Computed values

[PBE+D3(BJ)] AlB3N3P (Pmm2), at 4.5 GPa: longest distance from N to its first shell of neighbours = 1.557 Å, change in volume = -9.423 %
[PBEsol] TiNbN2 (C2/m), +1.5% uniaxial strain along [010]: longest distance from N to its first shell of neighbours = 2.197 Å, mean transverse strain = -0.420 %
[PBEsol] SnGeSiN4 (Cm), +0.5% biaxial strain in the (001) plane: longest distance from N to its first shell of neighbours = 2.142 Å, strain normal to the (001) plane = -0.189 %
[r2SCAN] Ta2NbCN2 (Pm), +0.75% uniaxial strain along [010]: longest distance from N to its first shell of neighbours = 2.206 Å, mean transverse strain = -0.136 %
[PBEsol] Sc2In3GaN6 (Cm), -2.4% biaxial strain in the (001) plane: longest distance from N to its first shell of neighbours = 2.380 Å, strain normal to the (001) plane = 2.048 %
[PBE] ZrCr3N4 (Cmmm), at 6 GPa: longest distance from N to its first shell of neighbours = 2.204 Å, change in volume = -2.465 %
[r2SCAN] Si5GeN8 (Cc), -2.4% uniaxial strain along [100]: longest distance from N to its first shell of neighbours = 1.840 Å, mean transverse strain = 0.586 %
[PBE] Ti2NbN3 (Immm), +1% biaxial strain in the (100) plane: longest distance from N to its first shell of neighbours = 2.208 Å, strain normal to the (100) plane = -0.654 %
[PBE] TaW3N4 (Amm2): longest distance from N to its first shell of neighbours = 2.233 Å
[PBE] SnGe3Si2N8 (Pm), +1% biaxial strain in the (001) plane: longest distance from N to its first shell of neighbours = 2.021 Å, strain normal to the (001) plane = -0.608 %
[PBEsol] Sc6GaN7 (Immm), -1% biaxial strain in the (100) plane: longest distance from N to its first shell of neighbours = 2.228 Å, strain normal to the (100) plane = 0.487 %
[PBEsol] Ga3B3N5As (Cm), +1.6% uniaxial strain along [100]: longest distance from N to its first shell of neighbours = 1.849 Å, mean transverse strain = -0.531 %
[PBE] Hf2Ti3Mo3N8 (Pm), at 10 GPa: longest distance from N to its first shell of neighbours = 2.437 Å, change in volume = -3.521 %
[PBEsol] GaAlN2 (Cm), -2% biaxial strain in the (100) plane: longest distance from N to its first shell of neighbours = 1.948 Å, strain normal to the (100) plane = 1.528 %
[PBE] TaNbN2 (C2), -2.4% uniaxial strain along [100]: longest distance from N to its first shell of neighbours = 2.271 Å, mean transverse strain = 0.530 %
[PBEsol] MgZnSi2N4 (Pc), +2.4% uniaxial strain along [010]: longest distance from N to its first shell of neighbours = 1.784 Å, mean transverse strain = -0.597 %
[PBEsol] In2GaAlN4 (Pc), +0.8% biaxial strain in the (001) plane: longest distance from N to its first shell of neighbours = 2.167 Å, strain normal to the (001) plane = -0.431 %
[PBEsol] Hf2Ti2NbN5 (Cm), +1% uniaxial strain along [001]: longest distance from N to its first shell of neighbours = 2.309 Å, mean transverse strain = -0.208 %
[PBEsol] InGaN2 (Cm), -1% uniaxial strain along [010]: longest distance from N to its first shell of neighbours = 2.174 Å, mean transverse strain = 0.269 %
[PBE] TaNb2N3 (Amm2), +2% uniaxial strain along [100]: longest distance from N to its first shell of neighbours = 2.238 Å, mean transverse strain = -0.397 %
[PBE] Y2Sc3AlN6 (C2/m), at 15 GPa: longest distance from N to its first shell of neighbours = 2.356 Å, change in volume = -6.843 %
[r2SCAN] CrFeCo2N4 (Cm), -1.5% biaxial strain in the (001) plane: longest distance from N to its first shell of neighbours = 1.870 Å, strain normal to the (001) plane = 2.023 %
[PBE] Sc2InAlN4 (P2/m), -1% biaxial strain in the (010) plane: longest distance from N to its first shell of neighbours = 2.302 Å, strain normal to the (010) plane = 0.543 %
[PBEsol] Si2GeN4 (P1): longest distance from N to its first shell of neighbours = 1.857 Å